Computed values

## amorphous indium-zinc oxide (5:1 In:Zn), O atom (neighbours In at 2.17 Å (which has 6 O), In at 2.18 Å (4 O), In at 2.21 Å (6 O), In at 2.25 Å (5 O); 2.41 Å from the defect) at an O vacancy (charge 0; the missing O was bonded to 4 In; nearest metals In at 1.9 Å, In at 1.9 Å, In at 2.3 Å, In at 2.4 Å and In at 3.8 Å)
LAK with a full core hole on r2SCAN geometries results
remark: such values missed their lab check; a learned potential made the glass; it may ionize in a larger cell
shift of the onset of the O K-edge absorption (relative to the same atom without the defect): -0.52 eV
shift of the centroid of the O K-edge absorption (relative to the same atom without the defect): -0.24 eV

## the reaction Ru(CH2CHCHCH2)(PhEt)* → Ru(CH2CHCHCH)(PhEt)* + H* on Ru(10-15) precovered with 5.9 CO per nm², 1.69 nm² cell, PhEt: ethylbenzene
harmonic transition-state theory on optB88-vdW//rev-vdW-DF2 results
remark: the same calculation in rev-vdW-DF2 missed its lab check on clean surfaces' barriers; any barrier to entering the layer is left out; may be too fast, as any rise to the separated fragments isn't counted
log10 of the reaction probability per collision from the gas (300 °C, if the layer doesn't block it): 0.0

## β-Ga2O3 [No. 12], sulfur incorporated on the oxygen sublattice, q = +1, S = 1/2, 3-fold coordinated O site with a mean Ga–O distance of 1.91 Å, approximate C1 symmetry
r2SCAN on HSE06 geometries results
remark: this charge is never the stable one
net spin on all the Ga atoms: 0.02 electrons
net spin on all the O atoms: 0.46 electrons
net spin on all the S atoms: 0.53 electrons

## the transition state of the gas-phase abstraction Ni(Me-amd)2 + CH3 → Ni(CH3NC(CH3)NCH2)(Me-amd) + CH4, doublet path; Me-amd: N,N'-dimethylacetamidinate
ωB97X-D3(BJ) results
C-H distance (breaking bond): 1.26 Å
C-H Mayer bond order (breaking bond): 0.63
C-H distance (forming bond): 1.49 Å
C-H Mayer bond order (forming bond): 0.41

## silicon (100) (clean p(2×2) buckled-dimer starting surface, added fluorine coverage 13.5 nm⁻²), one impact of a neutral 50 eV Ar atom, 0° incidence, aimed 0.1 Å from the midpoint of the widest opening between the uppermost atoms, line of flight 1.44 Å from a F atom lying 0.5 Å beneath the top and 0.89 Å from a Si atom lying 3.5 Å beneath the top, T_slab = 0 K, depths below the topmost host atom (negative above)
r2SCAN molecular dynamics results
remark: one trajectory, not a mean
distance from the projectile to its nearest atom (at 0.8 fs): 3.25 Å
distance from the projectile to its nearest atom (at 5 fs): 2.89 Å
distance from the projectile to its nearest atom (at 9.2 fs): 2.65 Å
distance from the projectile to its nearest atom (at 13.4 fs): 2.14 Å
distance from the projectile to its nearest atom (at 17.7 fs): 1.78 Å
distance from the projectile to its nearest atom (at 22.2 fs): 1.75 Å

## the reaction Cu(hfac)(cod)(g) + 1/2 SiH(CH3)3(g) → Cu(s) + 1/2 Si(CH3)3(OC(CF3)(CHC(CF3)(O)))(g) + 1/2 Hhfac(g) + cod(g), Hhfac: hexafluoroacetylacetone (enol), cod: 1,5-cyclooctadiene, hfac: hexafluoroacetylacetonate
rev-vdW-DF2 results
remark: this method missed its lab check, putting depositions too far uphill
electronic reaction energy: -0.28 eV
reaction free energy with each gas at 1 bar (200 °C): -0.74 eV
reaction free energy with each gas at 1 bar (300 °C): -0.84 eV
reaction free energy with each gas at 1 bar (400 °C): -0.93 eV

## Mn substituting for Al at the Σ3 (112)[1-10] symmetric tilt grain boundary in IrAl with the CsCl structure, replacing the least crowded aluminum atom, one solute atom for every 0.88 nm²
DFT-r2SCAN results
remark: not checked against measurements
segregation energy from a substitutional site in bulk IrAl (negative if bound): 0.12 eV

## elementary step SiH2I2* → SiH2I* + I* on the Ir-precovered (19.1 per nm²) Si-terminated IrSi(011) surface, axes b < a < c, slab cell with a surface area of 1.57 nm²
r2SCAN+rVV10//rev-vdW-DF2 results
remark: the same calculation in rev-vdW-DF2 missed its lab check on clean surfaces' barriers; the surface itself rearranges; an adsorbed state may be short-lived; the saddle is mainly another motion than the bond's breaking
reverse activation barrier from the separately adsorbed products: 2.46 eV

## Al1 C1 V2 [No. 194], scandium incorporated on the vanadium sublattice
DFT-r2SCAN results
remark: not checked against measurements
solution energy (against bulk Sc and bulk V): 0.49 eV

## hydroxylated hexagonal La2O3(0001), with 10.0 OH per nm², reaction O-H* + O-ZrCl3* → (O)2ZrCl2* + HCl (later ligand exchange; following O-H* + ZrCl4 → O-ZrCl3* + HCl; the grafted Zr is bonded to one O and two OH of the surface), 1.20 nm² cell
ωB97M-V//r2SCAN+rVV10 results
remark: not checked against measurements
reaction energy (to the separated products, at the best site found): 1.87 eV

## amorphous mixed oxide of indium, gallium and zinc in the atomic proportions 3:1:1, O atom (bonded to 2 In, 1 Ga and 1 Zn; 2.63 Å from the defect) at an O vacancy (charge 0; the missing O was bonded to 2 In, 1 Ga and 1 Zn; nearest metals Ga at 1.4 Å, In at 2.0 Å, In at 2.2 Å, Zn at 2.6 Å and Ga at 3.2 Å)
HSE06 on r2SCAN geometries results
remark: such values missed their lab check; a learned potential made the glass; it may ionize in a larger cell
quadrupole coupling C_Q of ¹⁷O: -2.42 MHz

## amorphous gallium-zinc oxide (1:1 Ga:Zn), O atom (bonded to 2 Ga and 1 Zn; 2.75 Å from the defect) at interstitial H (charge -1; as a hydroxyl; nearest metals Ga at 2.5 Å, Zn at 2.6 Å, Zn at 2.7 Å, Ga at 2.7 Å and Ga at 3.6 Å)
HSE06 on r2SCAN geometries results
remark: such values missed their lab check; a learned potential made the glass; metals trap two of the electrons; includes a lasting rearrangement of the glass
quadrupole coupling C_Q of ¹⁷O: 5.05 MHz

## Co1 Si2 [No. 225], phosphorus interstitial, kick-out configuration with P on the Co site, in equilibrium with 1 bar PH3 and 1 bar H2, provided no compound precipitates
PBEsol on rescaled r2SCAN geometries results
remark: not checked against measurements
log10 of the solubility in P atoms per host atom (100 °C): -9.8
log10 of the solubility in P atoms per host atom (400 °C): -5.0
log10 of the solubility in P atoms per host atom (800 °C): -2.6

## quartz (SiO2) [No. 154], complex formed by gallium incorporated on the silicon sublattice and arsenic incorporated on the silicon sublattice, minimum-energy configuration at every charge state
DD-r2SCAN results
remark: the supercell may bias an open shell's anisotropy; not checked against measurements
slope of the formation energy with tensile biaxial strain in the (001) plane (charge +1, Fermi level at the valence band top): 9 meV/%
slope of the formation energy with tensile strain under uniaxial stress along [100] (charge +1, Fermi level at the valence band top, minimum over orientations): -5 meV/%
slope of the formation energy with tensile strain under uniaxial stress along [100] (charge +1, Fermi level at the valence band top, maximum over orientations): 22 meV/%

## AlCl3(ads) → AlCl2(ads) + Cl(ads) on Al-terminated Al3Ti(110), CH3-precovered at 8.6 nm⁻², slab cell with a surface area of 1.4 nm²
optB88-vdW//rev-vdW-DF2 results
remark: the same calculation in rev-vdW-DF2 missed its lab check on clean surfaces' barriers; the layer has a lower arrangement that the search missed; the barrier may be far too high, as the path may not begin at the reactant's lowest pose; the surface itself rearranges; counts from the reactant's rearranged layer; the top may be too high, as its layer is in a higher form than the reactant's; the layer is metastable; only an estimate, as no saddle converged; it binds differently on the clean surface
energy of the transition state less that on the clean surface, both relative to the gas: 3.31 eV

## the reaction C2H2* → 2 CH* on Si-terminated Mo3Si(110) precovered with 17.7 Si per nm², 1.35 nm² cell
harmonic transition-state theory on rev-vdW-DF2 results
remark: this method missed its lab check on clean surfaces' barriers; the surface itself rearranges; an adsorbed state may be short-lived; the search may have missed a lower arrangement of the layer; the barrier may be too low, as DFT didn't follow the whole path
log10 of the backward rate constant in s⁻¹ (300 °C, per site at unit coverages): -1.2

## amorphous MgAl2O4, one triplet O2 molecule
rev-vdW-DF2 on r2SCAN+rVV10 geometries results
remark: not checked against measurements; a learned potential made the glass; the search can miss sites where the gas takes an electron or reacts; in some cells the gas is partly an ion, which semilocal DFT favours
solution energy at the lowest site (from the free gas, negative if bound, median over 5 cells): 0.72 eV

## amorphous InGaZnO4 quenched at 3 K/ps, O vacancy holding one H (charge 0; as H on metal; the missing O was bonded to 1 In and 2 Ga; nearest metals Ga at 1.8 Å, Ga at 2.2 Å, In at 2.4 Å, In at 3.2 Å and In at 3.7 Å)
DFT-r2SCAN results
remark: not checked against measurements; a learned potential made the glass; it may ionize in a larger cell; this form is never the stable one in HSE06
standard deviation of the whole ESR pattern from In, Ga and H hyperfine splittings: 156.1 mT
standard deviation of the whole ESR pattern from In, Ga and H hyperfine splittings (without the nucleus that adds most): 30.9 mT
participation ratio of the spin (as a share of a cell of about 170 atoms): 0.027

## Si2N2O [Cmc21], F on O's site next to P on Si's site, charge -1, spin 1/2, about C1 symmetry, nucleus: P with 3 N at 1.74 to 2.13 Å and 1 Si at 2.49 Å, part of the defect and with the most spin
DFT-HSE06 results
remark: this charge is never the stable one; the isotropic part lacks core polarization
principal ³¹P hyperfine value (smallest in size): 43.1 MHz
principal ³¹P hyperfine value (middle in size): 74.1 MHz
principal ³¹P hyperfine value (largest in size): 607 MHz

## Hf-doped wurtzite AlN with Hf on 6.25% of cation sites and charge-compensating vacancies on 2.08% of cation sites, (0001) film, equibiaxial strain 0%, one SQS realization (Al44Hf3N48), lowest unconstrained path found for polarization switching in 48 f.u.
HSE06 on r2SCAN+rVV10 geometries results
remark: not checked against measurements
switching barrier: 77.7 meV per formula unit

## CH2CH/Ir(100)
rev-vdW-DF2 results
remark: some starts fell apart, so it may be short-lived
shortest bond from adsorbate C to surface Ir: 2.08 Å
shortest bond from adsorbate H to surface Ir: 1.74 Å
longest C-H bond length within the adsorbate: 1.31 Å
C-C bond length within the adsorbate: 1.47 Å

## bare a-Al2O3, Cl atom (bonded to Ti, and to Al of the surface; one of 2 alike) of intact adsorbed TiCl4, surface coverage 0.90 nm⁻²
HSE06 ΔSCF on r2SCAN+rVV10 geometries results
remark: not checked against measurements; one small patch, and a learned potential made the glass; at best metastable, as a reacted form is lower
core-level Cl 2p3/2 binding-energy shift (relative to Cl bonded to Ti in gaseous TiCl4): -0.68 eV

## Ga1 Sb1 [No. 216], magnesium on the gallium sublattice at the Sb-core 90° Shockley partial dislocation, Burgers vector 1/6⟨112⟩, line along ⟨110⟩, glide plane (111), core structure: glide set, with the double-period reconstruction, one defect per 17.3 Å of line
dielectric-dependent r2SCAN hybrid on r2SCAN geometries results
remark: the same calculation in r2SCAN missed its lab check in Si; includes the potential of a charged line, which depends on the cell; an electronic state is unsure
binding energy to the dislocation (positive if they attract, charge -1): 0.65 eV

## Mg3CdTe4 [P-43m], Ag on Mg's site, an ordered alloy
DD-RSH-CAM results
remark: spin-orbit coupling matters here, and is left out; less sure for a partly filled d or f shell; this method missed its lab check
transition level above valence band (+1/0): 0.37 eV
transition level below conduction band (+1/0): 2.99 eV
transition level above valence band (0/-1): 0.73 eV
transition level below conduction band (0/-1): 2.63 eV

## wurtzite GaN [No. 186], complex formed by magnesium incorporated on the gallium sublattice and lithium incorporated on the gallium sublattice, μ_tot(q = +1) = 2 μB, μ_tot(q = 0) = 1 μB
DD-r2SCAN results
remark: the same atoms are lower as another defect
mass-weighted displacement ΔQ between the charge states (+1/0): 2.18 amu^½ Å
largest displacement of an atom between the charge states (+1/0): 0.13 Å

## reaction TaCpN* → Ta(Cp)* + N* on N-terminated ε-TaN(10-11)
harmonic transition-state theory on rev-vdW-DF2 results
remark: this method missed its lab check on barriers; the saddle has no imaginary mode on a rigid slab
log10 of the forward rate constant in s⁻¹ (200 °C): 1.7
log10 of the forward rate constant in s⁻¹ (300 °C): 3.6
log10 of the forward rate constant in s⁻¹ (400 °C): 5.0
log10 of the backward rate constant in s⁻¹ (300 °C, per site at unit coverages): 9.6

## bare AlN(10-10), ordered monolayer of the carboxylic acid C3H6O2 (R-COOH → RCOO* + H*, R = ethyl, H* on a surface anion), 2.59 molecules per nm², 2 per cell
optB88-vdW on rev-vdW-DF2 geometries results
remark: this kind of calculation missed its lab check; such changes were mostly too negative
change in work function on coating (the step in the vacuum level, with no band bending): -1.63 eV

## Al1 Ni3 [No. 221], random vacancies on the Al sublattice, 23% of Al sites or 5.8 defects per 100 total sites, initial magnetic moments parallel
r2SCAN on PBEsol geometries results
remark: any ferromagnetism of this host is weak, and may not be real; this functional tends to overestimate metals' moments
density of states at the Fermi level: 0.61 states/(eV atom)

## polar orthorhombic Hf0.5Zr0.5O2 (space group 29) with cation-site Ca at 6.25% and compensating O vacancies on 3.12% of the O sublattice, Hf15Zr15Ca2O62 SQS (one configuration), (001) film strained biaxially by 0%, collective polarization reversal with role reversal of polar and spacer layers
DFT-r2SCAN results
remark: the same calculation in r2SCAN+rVV10 missed its lab check; real films switch at far lower fields
intrinsic coercive field from the path's steepest slope (forward): 8.3 MV/cm
intrinsic coercive field from the path's steepest slope (backward): 4.3 MV/cm

## the reaction C2H6* → 2 CH3* on Rh(100)
optB88-vdW//rev-vdW-DF2 results
remark: not checked against measurements
reaction energy (each species adsorbed separately): 0.22 eV

## monoclinic HfO2, complex formed by a vacancy on the hafnium sublattice and tungsten incorporated on the hafnium sublattice, charge -1, spin 1/2, about C1 symmetry, nucleus: O with 2 Hf at 2.11 to 2.22 Å, with the most spin
DFT-HSE06 results
remark: this charge is never the stable one
isotropic ¹⁷O hyperfine coupling a: -43.1 MHz
axial ¹⁷O hyperfine coupling b (A∥ = a + 2b): -130 MHz
quadrupole coupling eQVzz/h of ¹⁷O: -15.3 MHz
field-gradient asymmetry η: 0.11
net spin on the atom (in its Voronoi cell): 0.897 electrons
net s spin on the atom (in its PAW sphere): 0.012 electrons

## Nb1 Si2 [No. 180], freestanding 0.79-nm-thick (10-10)-oriented thin film, 11 atomic layers, symmetric Si termination, as-cut d12 = 0.66 Å to the subsurface Si layer, T = 300 K, I ∥ [0001]
RPBE on rescaled r2SCAN geometries results
remark: not checked against measurements
ballistic conductance per width (Fermi level shifted by -0.2 eV): 4.68 G₀/nm
ballistic conductance per width (Fermi level shifted by -0.1 eV): 3.58 G₀/nm
ballistic conductance per width (Fermi level shifted by +0.1 eV): 3.52 G₀/nm
ballistic conductance per width (Fermi level shifted by +0.2 eV): 3.24 G₀/nm